DFT results

formula; space group; theory; result
K2MnS2; Ibam; r2SCAN+rVV10; "elastic modulus c44 7.3 GPa; elastic modulus c55 16.6 GPa; elastic modulus c66 9.2 GPa"
NaCeSiS4; P21/m; DFT (r2SCAN); "E_above_hull 0.0 meV/atom; cohesion energy 4.65 eV/atom; calculated density 3.20 g cm⁻³"